With PBEsol on HSE06 geometries, we obtain for the W_Hf–Ba_Hf center in monoclinic HfO2 (P2_1/c) (charge -1, spin 1/2, about C1 symmetry, nucleus: Ba with 8 O at 2.36 to 3.36 Å, part of the defect, 3.69 Å from the atom with the most spin) a quadrupole coupling constant eQV_zz/h of ¹³⁷Ba of 110 MHz and an atomic spin population (Voronoi partitioning) of -0.001 electrons.